HgCd2Te3 (I-4m2, tetragonal) was studied in r2SCAN (remark: doubtful: it includes the strain energy of another functional's geometry), where its formation energy equals -0.4 eV/atom.